Simulation summary

formula	space group	system	method	remark	result	measured
YScPd4Sn2	R-3m	(11-20) surface, 6.9 Å film	DFT (PBEsol)	-	work function Φ 3.83 eV	-
Na3AgAu2C6	C2/m, monoclinic	-	HSEsol	-	calculated Eg 1.75 eV	-
Ga4P3As	P2221	neutral P-on-As antisite, 32-atom cell	B3LYP	-	calculated largest Eg near the Fermi energy 2.555 eV; calculated HOMO-LUMO gap 2.555 eV	GaP0.75As0.25 (alloy, F-43m): band gap 2.12 eV (300 K, indirect, single-crystal epitaxial film, optical measurement)
Ca2PtAs2	-	(001) surface slab, approximately 10 Å thick, indexed in the ordered unit cell, with Bi on the outermost As sites	HSE06 hybrid DFT	-	DOS within ~0.2 eV of EF 0.308 states/eV per atom	-
VIr2Co	P4/mmm, tetragonal	-	DFT (PBEsol)	-	DOS within ~0.4 eV of EF 0.716 states/eV per atom	-
Zr2Ta4C5Si	Pm, monoclinic	-	r2SCAN meta-GGA	-	DOS within ~0.4 eV of EF 0.292 states/eV per atom	-
Ba2AuS2Br	R-3m	-	r2SCAN meta-GGA	-	electron effective mass 0.72 m_e	-
cubic GaN	-	Cd-for-Ga substitution (CdGa), 1/16 substitution	r2SCAN meta-GGA	-	a 4.531 Å; average distance from the dopant site to its 4 nearest neighbors 2.174 Å; volumetric strain based on volume per atom 2.197 %	-
B-Nb2O5	C2/c	Y substituting for Nb, 8.33% Y	DSH	doubtful	calculated largest Eg near the Fermi energy 3.319 eV	undoped Nb2O5 (phase not stated): band gap 3.4 eV (approximate)
V4FeS4	I4/m, tetragonal	-	r2SCAN meta-GGA	-	net spin moment 0.21 μ_B/atom	-
(100)-oriented Y2Sc3GaN6 surface	C2/m, monoclinic	film thickness 6.9 Å	vdW-DF-cx	-	electron affinity (EA) 2.07 eV	-
(110)-oriented LaScAl2 surface	P4/mmm, tetragonal	film thickness 7.5 Å	DFT-LDA	-	work function Φ 3.60 eV	-
NiCo2Te4	I41/amd, tetragonal	neutral native Ni interstitial (Ni_i), supercell of 28 atoms	HSE06 hybrid DFT	-	DOS within ~0.4 eV of EF 0.284 states/eV per atom	-
Ba2Ag	P-3m1	-	DFT (PBEsol)	-	elastic stiffness coefficient c33 15.67 GPa; elastic stiffness coefficient c44 4.74 GPa; Poisson's ratio (Hill) 0.312; longitudinal sound velocity vl (polycrystalline) 2.015 km/s; S-wave velocity of the polycrystalline material 1.053 km/s; elastic-constant Debye temperature TD 96.09 K	-
MgLa2MnO6	R-3	(11-20) surface, 8.2 Å film	r²SCAN+rVV10	-	IP 5.97 eV	-
CaS2	Immm, orthorhombic	-	DFT (PBEsol)	-	volume 22.5 Å^3/atom	-